* NaLiAu2Br4 in P2/m, no. 10: vdW-DF2 (remark: doubtful) hole mass (harmonic mean over directions) 1.387 m_e
* Ag2GaBS4(100) slab in I-4, no. 82, 13.7 Å thick: HISS calculated band gap 2.63 eV
* hexagonal ZrP in P63/mmc, no. 194, Sb-on-P substitution (SbP) (site 1 of 2), 1 out of 16: WC density of states within about 0.4 eV of the Fermi level 0.342 states/eV per atom
* Mg3ZrPt2(110) slab in Pmc21, no. 26, 11.2 Å thick: DFT-HSE06 work function 3.87 eV
* Pd2Cu7(11-20) slab in P-31m, no. 162, 4.5 Å thick: HISS (remark: doubtful: it includes the strain energy of another functional's geometry) surface energy 1.45 J/m2
* Pd3Se2 in R32, (0001) surface, 10.4 Å film: DFT-PBEsol work function 5.25 eV
* IrCo6Ni in P-6m2, neutral H interstitial, 24-atom cell, from the pure elements: DFT-r2SCAN defect formation energy 0.22 eV
* Rb6Zr3S2F16 in P1, far pair: DFT-PBEsol shortest distance between the two S atoms 2.101 Å